First-principles data

According to CHGNet 0.3.0 (machine-learned potential), GaAlN2 (space group No. 156) ((0001)-plane biaxial strain: +1%) has a strain energy of 2.046 meV atom⁻¹ and an avg. in-plane stress (+ = tension) of 2.866 GPa.
According to DFT (PBEsol), SnGeC3 (space group No. 160) has a density of states N(E) averaged over approximately EF ± 0.2 eV of 0.136 states/eV per atom.
In the lab, TiO2 (rutile, P42/mnm) shows a highest zone-centre phonon of 826 cm⁻¹ (single crystal, B2g mode). According to DFT (PBEsol), TiO2-II (space group Pbcn) (remark: without LO-TO splitting) has a highest Γ-point phonon frequency of 804 cm⁻¹.
At the DFT (r2SCAN) level, MgNiF4 (space group Cmmm) (remark: doubtful: it includes the strain energy of another functional's geometry) shows a formation energy from the elements of -3.07 eV atom⁻¹.